Calculated properties

conversion of adsorbed AlH₂ and adsorbed CoCl₂ into adsorbed AlH₂Cl and adsorbed CoCl on Al/Co-terminated CoAl(110) / harmonic transition-state theory on rev-vdW-DF2 (remark: this method missed its lab check on barriers; the saddle is only one stage's, and another may be higher; DFT didn't follow the whole path) / lg(k_f/s⁻¹) at 200 °C, site-normalised, unit coverages: 12.4 / lg(k_f/s⁻¹) at 300 °C, site-normalised, unit coverages: 12.5 / lg(k_f/s⁻¹) at 400 °C, site-normalised, unit coverages: 12.6
SiHCl(a) → SiCl(a) + H(a) on the Cu(111) facet / harmonic transition-state theory on RPBE//rev-vdW-DF2 / log10 of the forward rate constant in s⁻¹ at 200 °C: 10.7 / log10 of the forward rate constant in s⁻¹ at 300 °C: 11.0 / log10 of the forward rate constant in s⁻¹ at 400 °C: 11.3 / common logarithm of the rate constant of the back reaction in s⁻¹ per site, at 300 °C and unit coverages: 10.4